DFT results

formula & symmetry & functional & result \\
\hline
Rh$_{2}$WO$_{6}$ & P4$_{2}$/mnm & DFT (r2SCAN) & elastic constant (C11) 296 GPa; elastic constant (C12) 254 GPa; elastic constant (C13) 198 GPa; elastic constant (C33) 415 GPa; elastic constant (C44) 101 GPa; elastic constant (C66) 243 GPa \\
TaSe$_{3}$ & P2$_{1}$/m & r²SCAN+rVV10 & elastic constant (C11) 166 GPa; elastic constant (C12) 27.7 GPa; elastic constant (C13) 17.6 GPa; elastic constant (C22) 181 GPa; elastic constant (C23) 20.7 GPa; elastic constant (C33) 65.3 GPa \\
TiPd$_{2}$Pt & P4/mmm & DFT (r2SCAN) & elastic constant (C11) 320 GPa; elastic constant (C12) 180 GPa; elastic constant (C13) 162 GPa; elastic constant (C33) 322 GPa; elastic constant (C44) 127 GPa; elastic constant (C66) 137 GPa \\
MgNiP2O7 & P21/c & r²SCAN+U & elastic constant (C46) -21.6 GPa \\
scheelite-type KRuO$_{4}$ & - & DFT (r2SCAN) & elastic constant (C16) -5.3 GPa \\
Ba$_{4}$Au$_{2}$AsP & P2/m & r²SCAN+rVV10 & elastic constant (C11) 41.9 GPa; elastic constant (C12) 17.1 GPa; elastic constant (C13) 22.9 GPa; elastic constant (C22) 54.6 GPa; elastic constant (C23) 24.1 GPa; elastic constant (C33) 46.9 GPa \\
Y$_{2}$Mg$_{3}$Zn$_{3}$ & R3m & DFT (r2SCAN) & elastic constant (C11) 113 GPa; elastic constant (C12) 38.0 GPa; elastic constant (C13) 22.6 GPa; elastic constant (C33) 126 GPa; elastic constant (C44) 33.5 GPa; elastic constant (C14) -10.5 GPa \\
Mg$_{4}$CuAu & I422 & DFT (r2SCAN) & elastic constant (C11) 85.4 GPa; elastic constant (C12) 72.3 GPa; elastic constant (C13) 37.1 GPa; elastic constant (C33) 126 GPa; elastic constant (C44) 31.1 GPa; elastic constant (C66) 38.3 GPa \\
La3Ni4P4 & Immm & DFT (r2SCAN) & elastic constant (C44) 76.3 GPa; elastic constant (C55) 85.7 GPa; elastic constant (C66) 69.2 GPa \\
Ba$_{2}$Nb$_{2}$O$_{7}$ & Cmc2$_{1}$ & DFT (r2SCAN) & elastic constant (C44) 23.3 GPa; elastic constant (C55) 85.5 GPa; elastic constant (C66) 55.4 GPa \\
Sr$_{2}$Mg$_{5}$Si$_{3}$ & P4mm & DFT (r2SCAN) & elastic constant (C11) 97.0 GPa; elastic constant (C12) 19.1 GPa; elastic constant (C13) 24.8 GPa; elastic constant (C33) 99.8 GPa; elastic constant (C44) 41.4 GPa; elastic constant (C66) 34.3 GPa \\
Cu2NiSnS4 & P1 & DFT (r2SCAN) & elastic constant (C44) 45.5 GPa; elastic constant (C55) 37.9 GPa; elastic constant (C66) 32.7 GPa; elastic constant (C14) -3.7 GPa; elastic constant (C15) 2.1 GPa; elastic constant (C16) -4.4 GPa \\
HfMnGe & P4/nmm & DFT (r2SCAN) & elastic constant (C11) 168 GPa; elastic constant (C12) 50.0 GPa; elastic constant (C13) 22.4 GPa; elastic constant (C33) 206 GPa; elastic constant (C44) 74.4 GPa; elastic constant (C66) 121 GPa \\
BaYPd$_{2}$Ga$_{2}$ & P$\bar{3}$m1 & DFT (r2SCAN) & elastic constant (C11) 101 GPa; elastic constant (C12) 64.6 GPa; elastic constant (C13) 50.0 GPa; elastic constant (C33) 71.6 GPa; elastic constant (C44) 10.3 GPa; elastic constant (C14) 0.3 GPa \\
CrMnIr$_{6}$ & P$\bar{6}$m2 & DFT (r2SCAN) & elastic constant (C11) 545 GPa; elastic constant (C12) 175 GPa; elastic constant (C13) 164 GPa; elastic constant (C33) 545 GPa; elastic constant (C44) 117 GPa \\
La2Pd4ZnAs3 & P-4m2 & DFT (r2SCAN) & elastic constant (C11) 168 GPa; elastic constant (C12) 65.7 GPa; elastic constant (C13) 101 GPa; elastic constant (C33) 149 GPa; elastic constant (C44) 40.7 GPa; elastic constant (C66) 26.5 GPa \\